Calculated properties

crystal & symmetry & theory & refractive index at 589 nm in a direction 35° from the b axis & RI at 589 nm (15° from the c axis) & RI at 589 nm (vibration direction 28° from a) \\
\hline
LiNp4O12 & P-1 & r2SCAN shifted to the HSE06 gap & 2.08 & 2.18 & 2.22 \\